Computed values

NiPd<sub>3</sub>Sb<sub>8</sub> [#148] by r2SCAN -> formation energy from the elements -0.3 eV per atom
SrRh<sub>2</sub>Ga<sub>2</sub> [#129] by r2SCAN -> formation energy from the elements -0.7 eV per atom
Cr<sub>2</sub>PaSbO<sub>8</sub> [#119] by r2SCAN+U -> formation energy from the elements -2.3 eV per atom
NaLaRu<sub>2</sub>O<sub>8</sub> [#1] by r2SCAN -> formation energy from the elements -1.7 eV per atom
Rb<sub>2</sub>VF<sub>5</sub> [#123] by r2SCAN+U -> formation energy from the elements -3.2 eV per atom
Hf2MoAl [P4/mmm] by r2SCAN -> formation energy from the elements -0.3 eV per atom
BaSrPd<sub>4</sub> [#216] by r2SCAN -> formation energy from the elements -0.6 eV per atom
SrSeBr [#64] by r2SCAN+rVV10 -> formation energy from the elements -2.0 eV per atom
Co4RhPt3 [C2/m] by r2SCAN -> formation energy from the elements -0.1 eV per atom
Li<sub>4</sub>P<sub>2</sub>O<sub>8</sub>·4H<sub>2</sub>O [#14] by r2SCAN -> formation energy from the elements -1.7 eV per atom
KHTeO<sub>3</sub> [#2] by r2SCAN -> formation energy from the elements -1.4 eV per atom
Na<sub>2</sub>BaHgF<sub>8</sub> [#10] by r2SCAN -> formation energy from the elements -2.4 eV per atom
BaIn [#51] by r2SCAN -> formation energy from the elements -0.6 eV per atom
V14WAl [Cmmm] by r2SCAN -> formation energy from the elements -0.1 eV per atom
NaLi<sub>3</sub>CoTeO<sub>6</sub> [#5] by r2SCAN+U -> formation energy from the elements -1.8 eV per atom
Ag<sub>2</sub>CuMgCl<sub>6</sub> [#1] by r2SCAN -> formation energy from the elements -1.1 eV per atom
C<sub>17</sub>H<sub>13</sub>F<sub>3</sub>O<sub>2</sub>S [#2] by r2SCAN+rVV10 -> formation energy from the elements -0.3 eV per atom
RhPt<sub>6</sub>In [#12] by r2SCAN -> formation energy from the elements -0.2 eV per atom
Na<sub>4</sub>TlY<sub>3</sub>O<sub>8</sub> [#166] by r2SCAN -> formation energy from the elements -2.6 eV per atom
YTa2Fe3 [P4/mmm] by r2SCAN -> formation energy from the elements 0.1 eV per atom
Y<sub>2</sub>ScSb<sub>2</sub> [#127] by r2SCAN+rVV10 -> formation energy from the elements -1.1 eV per atom
BaGaGe [#194] by r2SCAN -> formation energy from the elements -0.6 eV per atom
SrPt<sub>2</sub>AlSn [#11] by r2SCAN -> formation energy from the elements -0.9 eV per atom
Ca2Au3ZnSi4 [P-4m2] by r2SCAN -> formation energy from the elements -0.5 eV per atom